Computed values

We ran r2SCANh on In2AlP3 (#119) (remark: without LO-TO splitting) and found that its highest zone-center phonon frequency is 418 cm-1.
We ran r²SCAN on tantalum arsenide (110) (#109) and found that its work function is 4.1 eV.
When YMn2Pd9 (111) (#123) is calculated with r²SCAN, the work function is 4.3 eV.
When CsAlTiO4 (#44) is calculated with r2SCAN with the gap of HSE06, with independent particles, the highest principal long-wave refractive index is 1.70 and the energy of the single oscillator that stands for its dispersion is 10.3 eV.
When Sc5Cu2In4 (Pbam) is calculated with Meep, on r2SCAN, the wire-grid extinction ratio at 365 nm is 25.2 dB and the wire-grid transmittance at 365 nm is 65 %.
When CsZn4P3 (P4/mmm) is calculated with derived from AMSET without the carriers' screening of phonons (r2SCAN's bands fitted to HSE06's, with spin-orbit coupling), and from the phonons' Boltzmann equation (r2SCAN+rVV10), the peak figure of merit with electrons at 900 K for the lattice scaled from 300 K is 0.523.
When TiPd5Si (#123) is calculated with r²SCAN (remark: the magnetic order is undecided), the largest atomic moment is 0.18 μB, the magnetisation is 0.00 T, the size of the spin polarisation at Fermi level is 0.00 % and the lead of parallel spins over the best other order is 0.0 meV per magnetic atom.
When TiW3P4 (101) (#6) is calculated with r²SCAN, the surface energy is 1.6 J/m2.